Computed values

[r2SCAN+U] triclinic Cu1 Fe2 O12 V3 (#2): formation energy = -1.9 eV per atom
[r²SCAN] CaTi3N4 (R-3m): formation energy = -1.8 eV per atom